Simulation summary

* rhombohedral K3NaVBr6 (R-3m, No. 166): r2SCAN+U+rVV10 effective hole mass parallel to the ab plane 45 m_e
* monoclinic Ca2MgBr6 (C2/m, No. 12): r2SCAN+rVV10 m*h (∥ [10−1]) 0.57 m_e, m*h (25° off [101]) 3.1 m_e, effective mass of holes in the b direction 3.2 m_e
* monoclinic Ca2PCl (C2/c, No. 15): r2SCAN+rVV10 valence-band hole effective mass at an angle of 4° to c 0.56 m_e, effective mass of holes in the b direction 1.6 m_e, hole effective mass at 4 degrees from the direction perpendicular to the bc plane 2.3 m_e
* tetragonal Nb4Co5As5 (I-4, No. 82): r²SCAN effective hole mass parallel to the ab plane 11 m_e, hole effective mass along c 2.5 m_e
* orthorhombic Tl2BiF5 (Immm, No. 71): r²SCAN mh* (∥ a) 0.57 m_e, hole effective mass along c 1.7 m_e, effective mass of holes in the b direction 4.9 m_e
* TlIn2Br2Cl (I4/mmm): r2SCAN+rVV10 effective hole mass parallel to the ab plane 0.27 m_e, hole effective mass along c 0.81 m_e
* hexagonal La3AgGeTe7 (P6_3, No. 173): r2SCAN+rVV10 effective hole mass parallel to the ab plane 1.2 m_e, hole effective mass along c 0.33 m_e
* orthorhombic PuSBr (Pmmn, No. 59): r2SCAN+rVV10 effective mass of holes in the b direction 7.8 m_e
* T′-Eu2CuO4: r²SCAN effective hole mass parallel to the ab plane 2.1 m_e, hole effective mass along c 8.4 m_e
* Ba3Zr2S7 (I4/mmm): r2SCAN+rVV10 effective hole mass parallel to the ab plane 1.6 m_e, hole effective mass along c 0.74 m_e
* orthorhombic LiMnPaSe4 (Imma, No. 74): r2SCAN+rVV10 mh* (∥ a) 0.56 m_e, effective mass of holes in the b direction 2.5 m_e, hole effective mass along c 13 m_e
* RbK2PaF8 (I-4m2): r²SCAN effective hole mass parallel to the ab plane 12 m_e
* orthorhombic Ag2ZnAlF7 (Imma, No. 74): r²SCAN effective mass of holes in the b direction 16 m_e, mh* (∥ a) 23 m_e
* triclinic La6CoBr10 (P-1, No. 2): r2SCAN+rVV10 m*h (11° off [110]) 9.1 m_e, m*h (13° off [1−10]) 11 m_e, hole effective mass at 13° from the c* axis 20 m_e
* monoclinic K2Y2HfSe6 (C2/m, No. 12): r2SCAN+rVV10 effective mass of holes in the b direction 0.42 m_e, mh* (∥ a) 0.49 m_e, hole effective mass perpendicular to the ab plane 8.8 m_e
* C10H10CuN2O6P2 (P-1): r2SCAN+rVV10 hole effective mass at 9° from the a axis 11 m_e, m*h (10° off [01−1]) 14 m_e
* tetragonal LaYO2I2 (P4mm, No. 99): r2SCAN+rVV10 effective hole mass parallel to the ab plane 0.64 m_e, hole effective mass along c 3.6 m_e
* monoclinic SmCuS2 (P2_1/c, No. 14): r²SCAN m*h (7° off [101]) 0.38 m_e, m*h (10° off [10−1]) 1.3 m_e, effective mass of holes in the b direction 1.6 m_e
* monoclinic Cs2K3OsO6 (C2/m, No. 12): r²SCAN effective mass of holes in the b direction 9.1 m_e, hole effective mass at 6 degrees from the direction perpendicular to the bc plane 13 m_e, valence-band hole effective mass at an angle of 6° to c 50 m_e
* rhombohedral Ca2LaNbO6 (R3, No. 146): r²SCAN effective hole mass parallel to the ab plane 4.5 m_e, hole effective mass along c 5.2 m_e
* trigonal RbLiThCl6 (P-31c, No. 163): r2SCAN+rVV10 effective hole mass parallel to the ab plane 23 m_e, hole effective mass along c 29 m_e
* Mg2Co3O8 (P-1): r2SCAN+U m*h (9° off [1−10]) 7.3 m_e, hole effective mass at 2° from the c* axis 9.2 m_e, m*h (∥ [110]) 15 m_e
* Rb2MoI2Cl4 (I4/mmm): r2SCAN+U+rVV10 effective hole mass parallel to the ab plane 3.4 m_e, hole effective mass along c 1.3 m_e
* monoclinic K2C2O4·H2O (C2/c, No. 15): r²SCAN hole effective mass at 12° from the a axis 9.3 m_e, effective mass of holes in the b direction 19 m_e, hole effective mass at 12° from the c* axis 24 m_e
* Cs2GdScS4 (P-3m1): r2SCAN+rVV10 effective hole mass parallel to the ab plane 1.9 m_e, hole effective mass along c 2.3 m_e
* monoclinic C26H20N2 (C2, No. 5): r2SCAN+rVV10 hole effective mass along c 2.2 m_e, effective mass of holes in the b direction 28 m_e
* monoclinic Cs3NpO4(OH)2·3H2O (C2/c, No. 15): r²SCAN hole effective mass at 14° from the c* axis 10 m_e, hole effective mass at 14° from the a axis 24 m_e
* orthorhombic Na3BaSr2BiSb2 (Amm2, No. 38): r2SCAN+rVV10 mh* (∥ a) 0.23 m_e, effective mass of holes in the b direction 1.6 m_e, hole effective mass along c 1.9 m_e
* rhombohedral C27H34N6RuSi3 (R3, No. 146): r2SCAN+rVV10 hole effective mass along c 46 m_e
* La2ScVS6 (P21/c): r²SCAN hole effective mass at 9 degrees from the direction perpendicular to the bc plane 1.4 m_e, effective mass of holes in the b direction 2.7 m_e, valence-band hole effective mass at an angle of 9° to c 2.9 m_e
* orthorhombic disilver trioxide (Fdd2, No. 43): r²SCAN mh* (∥ a) 3.4 m_e, hole effective mass along c 4.7 m_e, effective mass of holes in the b direction 4.7 m_e
* LaI3 (Cmcm): r2SCAN+rVV10 hole effective mass along c 0.31 m_e, effective mass of holes in the b direction 1.7 m_e, mh* (∥ a) 1.9 m_e